Simulation summary

We ran AM05 on TaRhNi2 in Amm2 and found that its average DOS within approximately ±0.4 eV of the Fermi level is 0.488 states/eV per atom.
We ran r²SCAN+rVV10 on Ni3Au2CuSn6 in P-31m and found that its average DOS within approximately ±0.4 eV of the Fermi level is 0.406 states/eV per atom.
We ran DFT-PBEsol on a neutral Cd-on-Eu antisite defect (Cd_Eu) in trigonal EuCd2Sb2 in P-3m1 (30-atom cell) and found that its average DOS within approximately ±0.4 eV of the Fermi level is 1.253 states/eV per atom, its degree of spin polarisation around E_F is 91.34 %, its total spin magnetic moment of the cell is 34.18 Bohr magnetons and its largest local magnetic moment (spin contribution) is 6.840 Bohr magnetons.
When cubic MoAl12 in Im-3 is calculated with r²SCAN+SOC (remark: doubtful), the average DOS within approximately ±0.4 eV of the Fermi level is 0.297 states/eV per atom.
We ran DFT-PBEsol on tetragonal HfMoWO9 in P4mm (remark: doubtful: two programs disagree under PBEsol) and found that its average DOS within approximately ±0.4 eV of the Fermi level is 0.515 states/eV per atom.
We ran r²SCAN+D3(BJ) on a neutral Ir vacancy in Sc5IrPt4 in P4/mmm (40-atom cell) and found that its average DOS within approximately ±0.4 eV of the Fermi level is 0.585 states/eV per atom.
When a neutral Ir-on-Ti antisite defect (Ir_Ti) in orthorhombic TiIrO4 in Pmn2_1 (48-atom cell) is calculated with HISS, the average DOS within approximately ±0.4 eV of the Fermi level is 0.217 states/eV per atom.
When a Cr-for-Mn substitution (Cr_Mn) (next to 4 Fe, 4 Mn and 4 Ni) in tetragonal Mn3Fe3PtNi in P4mm (1 in 12) is calculated with DFT-PBEsol (remark: doubtful), the average DOS within approximately ±0.4 eV of the Fermi level is 1.228 states/eV per atom, the degree of spin polarisation around E_F is -1.06 %, the total spin magnetic moment of the cell is 23.63 Bohr magnetons and the largest local magnetic moment (spin contribution) is 2.063 Bohr magnetons.
We ran HISS on a Ga-for-Sn substitution (Ga_Sn) in tetragonal Ca4SnP in P4/mmm (1 in 4) and found that its average DOS within approximately ±0.4 eV of the Fermi level is 0.298 states/eV per atom.
We ran DFT (LDA) on Y2NiPdSi in Cm and found that its average DOS within approximately ±0.4 eV of the Fermi level is 0.689 states/eV per atom.
When a neutral Sr interstitial in Sr3ScIn12 in P4/mmm (32-atom cell) is calculated with mTASK, the average DOS within approximately ±0.4 eV of the Fermi level is 0.424 states/eV per atom.
When a Bi-for-In substitution (Bi_In) (site 1 of 2) in rhombohedral In3Te4 in R-3m (1 in 12) is calculated with rVV10, the average DOS within approximately ±0.4 eV of the Fermi level is 0.349 states/eV per atom.
When a Ru-for-Rh substitution (Ru_Rh) in cubic RhPdCuIn in F-43m (1 in 8) is calculated with r²SCAN+D3(BJ)-ATM, the average DOS within approximately ±0.4 eV of the Fermi level is 0.438 states/eV per atom.
We ran DFT-HSE06 on a Si-for-Ge substitution (Si_Ge) in trigonal GaGeSb in P-3m1 (1 in 8) and found that its average DOS within approximately ±0.4 eV of the Fermi level is 0.051 states/eV per atom.
When TiWNi2Si2 in P21/m is calculated with OFR2, the average DOS within approximately ±0.4 eV of the Fermi level is 0.617 states/eV per atom.
When monoclinic La3Ni7Cu2 in C2/m is calculated with DFT (LDA), the average DOS within approximately ±0.4 eV of the Fermi level is 0.668 states/eV per atom.
We ran DFT-HSE06 on tetragonal AuSn3Sb2 in I4/mmm and found that its average DOS within approximately ±0.4 eV of the Fermi level is 0.393 states/eV per atom.
We ran DFT-PBEsol on orthorhombic La3B2N4 in Immm and found that its average DOS within approximately ±0.4 eV of the Fermi level is 0.175 states/eV per atom.
We ran HISS on a Pb-for-Zr substitution (Pb_Zr) (site 2 of 2) in orthorhombic Zr3SiO in Cmcm (16.7% Pb) and found that its average DOS within approximately ±0.4 eV of the Fermi level is 0.378 states/eV per atom.
When Zr2CN in P3m1 is calculated with MS-B86bl, the average DOS within approximately ±0.4 eV of the Fermi level is 0.246 states/eV per atom.
When a neutral N monovacancy (V_N) (site 3 of 4) in trigonal TaMo4CN4 in P3m1 (40-atom cell) is calculated with DFT-PBEsol, the average DOS within approximately ±0.4 eV of the Fermi level is 0.367 states/eV per atom.
When a Mo-for-Nb substitution (Mo_Nb) (site 1 of 2) in monoclinic Hf2Nb3C5 in C2/m (1 in 9) is calculated with DFT-PBEsol, the average DOS within approximately ±0.4 eV of the Fermi level is 0.288 states/eV per atom.
We ran DFT-HSE06 on Ta substituting for Ir in NbIr3 in Pm-3m (1 in 24) and found that its average DOS within approximately ±0.4 eV of the Fermi level is 0.297 states/eV per atom.
When a neutral Ti-on-Mo antisite defect (Ti_Mo) (next to 6 Mo and 2 Ti) in tetragonal TiMo8 in I4/mmm (27-atom cell) is calculated with HISS, the average DOS within approximately ±0.4 eV of the Fermi level is 0.422 states/eV per atom.
When Zr substituting for Sc (4-fold site) in Sc5Si2Sb in Fmmm (1 in 20) is calculated with r²SCAN+SOC, the average DOS within approximately ±0.4 eV of the Fermi level is 1.099 states/eV per atom.
When a Sc-for-Ti substitution (Sc_Ti) in tetragonal Ti2NbAl9 in I4/mmm (1 in 8) is calculated with DFT-r2SCAN, the average DOS within approximately ±0.4 eV of the Fermi level is 0.349 states/eV per atom.
When tetragonal LaPdSi in I4_1md is calculated with PBEsol+U, the average DOS within approximately ±0.4 eV of the Fermi level is 0.670 states/eV per atom.
We ran DFT-r2SCAN on a neutral Ge-on-Sn antisite defect (Ge_Sn) (site 1 of 2) in monoclinic Sn2Si6C7Ge in Cm (32-atom cell) and found that its average DOS within approximately ±0.4 eV of the Fermi level is 0.060 states/eV per atom.
When monoclinic NbCrMo4 in P2/m is calculated with DFT-PBEsol, the average DOS within approximately ±0.4 eV of the Fermi level is 0.621 states/eV per atom, the Hill shear modulus is 113.4 GPa, the Young's modulus (Voigt–Reuss–Hill average) is 296.5 GPa, the Poisson's ratio (Hill) is 0.308, the v_L (polycrystal) is 6.470 km/s and the polycrystalline shear wave velocity is 3.409 km/s.
We ran optPBE-vdW on orthorhombic V2W2CN3 in Fmm2 and found that its average DOS within approximately ±0.4 eV of the Fermi level is 0.311 states/eV per atom.
When a neutral Al monovacancy (V_Al) in hexagonal Ga2AlN2P in P6_3mc (36-atom cell) is calculated with DFT-r2SCAN, the average DOS within approximately ±0.4 eV of the Fermi level is 0.190 states/eV per atom.
We ran DFT (LDA) on a C-for-N substitution (C_N) in tetragonal CaNiN in P4_2/mmc (1 in 8) and found that its average DOS within approximately ±0.4 eV of the Fermi level is 0.462 states/eV per atom.